DFT results

At the r2SCAN meta-GGA level, Cs2CaMn2Te4 in C2/m (+1.6% biaxial strain in the (010) plane) (remark: doubtful) shows a conduction-band effective mass of 3.32 m_e.